First-principles data

We ran HSE06 hybrid DFT on Mg<sub>2</sub>O<sub>4</sub>Sn [Cmc2<sub>1</sub>] and found that its volume per atom is 10.7 Å³ per atom.
When ordered AuAsSe<sub>0.75</sub>S<sub>0.25</sub> [P1] is calculated with rev-vdW-DF2, the heat of formation is -0.06 eV atom⁻¹.
We ran GGA-PBEsol on AlCrHfRu (110) [F-43m] (15.4 Å film) and found that its highest spin moment of any atom is 3.103 Bohr magnetons.
When the (100) surface of GdPt2Si2 [P4/nmm] (6.3 Å film) is calculated with GGA-PBEsol, the average nearest-neighbor distance ⟨d<sub>NN</sub>⟩ is 2.526 angstrom, the film thickness measured between the outermost atomic centers is 4.400 angstrom and the separation of the closest pair of atoms is 2.356 angstrom.
When a S dopant on a N site (SN) (site 3 of 3) in α-N<sub>5</sub>P<sub>3</sub> [C2/c] (1 in 30) is calculated with PET-OMat-S (machine-learned potential), the energy of substitution is 2.88 eV.
We ran GGA-PBEsol on a (100) film of CoGe2 (about 7 Å thick, with Pt for the outermost Co) and found that its work function is 4.78 eV.
We ran SevenNet-l3i5 (machine-learned potential) on AgAuMn (100) [I4mm] (8.3 Å film) and found that its surface energy σ is 1.11 J/m².
When a Zn dopant on a Cu site (ZnCu) in BCuHg<sub>2</sub>Se<sub>4</sub> [I-4] (1 in 5) is calculated with r2SCAN meta-GGA, the calculated energy separation between the highest filled and lowest empty states is 0.000 eV.
When a neutral vacancy on the Li sublattice (VLi) (next to 8 Li) in Li<sub>3</sub>Tl [Fm-3m] (32-atom cell, Li-rich) is calculated with GGA-PBEsol, the E<sub>form</sub> is 0.84 eV.
We ran r2SCAN meta-GGA on InNSc<sub>2</sub> (10-10) [P6<sub>3</sub>/mmc] (14.0 Å film) and found that its average nearest-neighbor distance ⟨d<sub>NN</sub>⟩ is 2.419 angstrom, its film thickness measured between the outermost atomic centers is 13.24 angstrom and its separation of the closest pair of atoms is 2.101 angstrom.
When Cu<sub>4</sub>RuY<sub>5</sub> (110) [P4/mmm] (7.2 Å film) is calculated with GGA-PBEsol, the calculated band-gap energy is 0.00 eV.
When BaP<sub>4</sub>Pd<sub>2</sub> (100) [I4/mmm] (6.8 Å film) is calculated with PET-OMat-S (machine-learned potential), the surface energy σ is 0.49 J/m².
When an In dopant on a Mg site (InMg) (14-fold site) in AgAu<sub>4</sub>Mg<sub>2</sub>Zn [P4/mmm] (1 in 8) is calculated with OFR2, the N(E) within ~0.4 eV of E<sub>F</sub> is 0.267 states/eV per atom.
We ran AM05 on a neutral Y-on-La antisite in La3Y3ScSe8 [R-3m] (30-atom cell, from the pure elements) (remark: doubtful: it includes the strain energy of another functional's geometry) and found that its E<sub>form</sub> is 0.44 eV.
When a neutral Ag-on-Sc antisite in ScHfAg4 [P4/mmm] (24-atom cell, from the pure elements) is calculated with rMS-RPBEl, the E<sub>form</sub> is 1.79 eV.
When ordered Mg<sub>0.2</sub>Cd<sub>0.8</sub>S<sub>0.6</sub>Te<sub>0.1</sub>Se<sub>0.3</sub> [Pm] is calculated with revM06, the calculated band-gap energy is 3.07 eV.